formula	system	functional	remark	result
perovskite-type PrAlO$_{3}$	unstressed R$\bar{3}$c structure	PBEsol	not checked against measurements	lowest non-acoustic phonon frequency at the gamma point (20-atom cell, LO-TO splitting omitted) 46 cm⁻¹; maximum zone-center optical frequency ω$_{max}$ for the 20-atom cell excluding LO-TO splitting 756 cm⁻¹
perovskite-type SrTiO$_{3}$	(110) film clamped to the lattice of CaRuO3, space group Imm2	PBEsol	not checked against measurements	lowest non-acoustic phonon frequency at the gamma point (20-atom cell, LO-TO splitting omitted) 55 cm⁻¹; maximum zone-center optical frequency ω$_{max}$ for the 20-atom cell excluding LO-TO splitting 845 cm⁻¹
anatase cell of 8 TiO$_{2}$ units with 2 of its titanium atoms replaced by silicon	one SQS realization, zero-stress geometry, s.g. C2/m	PBEsol	not checked against measurements	lowest non-acoustic phonon frequency at the gamma point (24-atom cell, LO-TO splitting omitted) 66 cm⁻¹; maximum zone-center optical frequency ω$_{max}$ for the 24-atom cell excluding LO-TO splitting 844 cm⁻¹
8-formula-unit perovskite SrTiO$_{3}$ cell containing 1 Y and 1 Nb in place of Ti atoms	relaxed to zero stress, lowest-energy configuration sampled, SG P1	PBEsol	not checked against measurements	lowest non-acoustic phonon frequency at the gamma point (40-atom cell, LO-TO splitting omitted) 66 cm⁻¹; maximum zone-center optical frequency ω$_{max}$ for the 40-atom cell excluding LO-TO splitting 822 cm⁻¹
rutile TiO$_{2}$ supercell (8 formula units) containing 1 oxygen vacancy and 1 Mg substituting for Ti	lowest-energy configuration found, (001) film under +2% biaxial strain, space group P1	PBEsol	not checked against measurements	lowest non-acoustic phonon frequency at the gamma point (23-atom cell, LO-TO splitting omitted) 48 cm⁻¹; maximum zone-center optical frequency ω$_{max}$ for the 23-atom cell excluding LO-TO splitting 846 cm⁻¹
Al-doped, O-deficient anatase TiO$_{2}$ (2 Al_Ti + 1 V_O in 12 f.u.)	lowest-energy config. found, stress = 0, SG C2/m	PBEsol	not checked against measurements	lowest non-acoustic phonon frequency at the gamma point (35-atom cell, LO-TO splitting omitted) 85 cm⁻¹; maximum zone-center optical frequency ω$_{max}$ for the 35-atom cell excluding LO-TO splitting 923 cm⁻¹
(Al, Ta) co-doped rutile TiO$_{2}$ with 1 Al and 1 Ta on Ti sites in 8 formula units	lowest-energy configuration found, (110) film under +2% biaxial strain, space group P1	PBEsol	not checked against measurements; for one orientation of the dopants	lowest non-acoustic phonon frequency at the gamma point (24-atom cell, LO-TO splitting omitted) 42 cm⁻¹; maximum zone-center optical frequency ω$_{max}$ for the 24-atom cell excluding LO-TO splitting 822 cm⁻¹
Be-doped rock-salt MgO (2 Be replacing Mg in 16 formula units)	pseudomorphic (111) film on NbN, one SQS supercell, P1 symmetry	PBEsol	not checked against measurements	lowest non-acoustic phonon frequency at the gamma point (32-atom cell, LO-TO splitting omitted) 154 cm⁻¹; maximum zone-center optical frequency ω$_{max}$ for the 32-atom cell excluding LO-TO splitting 876 cm⁻¹
anatase cell of 8 TiO$_{2}$ units with 3 of its titanium atoms replaced by hafnium	SQS, no configurational averaging, zero stress, space group: P2	PBEsol	not checked against measurements	lowest non-acoustic phonon frequency at the gamma point (24-atom cell, LO-TO splitting omitted) 30 cm⁻¹; maximum zone-center optical frequency ω$_{max}$ for the 24-atom cell excluding LO-TO splitting 823 cm⁻¹
coherent, periodic (111) multilayer of perovskite-phase SrTiO$_{3}$ and LaAlO$_{3}$	period: 1 + 1 cation planes, stress: zero, space group: I$\bar{4}$	PBEsol	not checked against measurements; its symmetry isn't settled	lowest non-acoustic phonon frequency at the gamma point (40-atom cell, LO-TO splitting omitted) 20 cm⁻¹; maximum zone-center optical frequency ω$_{max}$ for the 40-atom cell excluding LO-TO splitting 785 cm⁻¹
rutile TiO$_{2}$ supercell (8 formula units) containing 1 oxygen vacancy and 2 Sc substituting for Ti	most stable candidate in the search, (101) layer of P1 symmetry locked in plane to the SnO$_{2}$ lattice	PBEsol	not checked against measurements	lowest non-acoustic phonon frequency at the gamma point (23-atom cell, LO-TO splitting omitted) 70 cm⁻¹; maximum zone-center optical frequency ω$_{max}$ for the 23-atom cell excluding LO-TO splitting 808 cm⁻¹
(Al, Ta) co-doped rutile TiO$_{2}$ with 1 Al and 1 Ta on Ti sites in 8 formula units	most stable candidate in the search, (101) layer of P1 symmetry locked in plane to the MoO$_{2}$ lattice	PBEsol	not checked against measurements; for one orientation of the dopants	lowest non-acoustic phonon frequency at the gamma point (24-atom cell, LO-TO splitting omitted) 39 cm⁻¹; maximum zone-center optical frequency ω$_{max}$ for the 24-atom cell excluding LO-TO splitting 798 cm⁻¹
perovskite BaTiO$_{3}$:Sn (3 Sn_Ti per 8 f.u.)	SQS, no configurational averaging, zero stress, space group: Cm	PBEsol	not checked against measurements	lowest non-acoustic phonon frequency at the gamma point (40-atom cell, LO-TO splitting omitted) 92 cm⁻¹; maximum zone-center optical frequency ω$_{max}$ for the 40-atom cell excluding LO-TO splitting 770 cm⁻¹
perovskite SmAlO3	stress-free, space group Pnma	PBEsol	not checked against measurements	lowest non-acoustic phonon frequency at the gamma point (20-atom cell, LO-TO splitting omitted) 87 cm⁻¹; maximum zone-center optical frequency ω$_{max}$ for the 20-atom cell excluding LO-TO splitting 740 cm⁻¹
TiO$_{2}$ in the rutile structure	(110) film strained 25% of the way to the lattice of SnO2, space group Ima2	PBEsol	not checked against measurements	lowest non-acoustic phonon frequency at the gamma point (24-atom cell, LO-TO splitting omitted) 21 cm⁻¹; maximum zone-center optical frequency ω$_{max}$ for the 24-atom cell excluding LO-TO splitting 791 cm⁻¹
perovskite SrTiO$_{3}$:Si (1 Si_Ti per 4 f.u.)	unstressed P4/m structure	PBEsol	not checked against measurements	lowest non-acoustic phonon frequency at the gamma point (20-atom cell, LO-TO splitting omitted) 93 cm⁻¹; maximum zone-center optical frequency ω$_{max}$ for the 20-atom cell excluding LO-TO splitting 846 cm⁻¹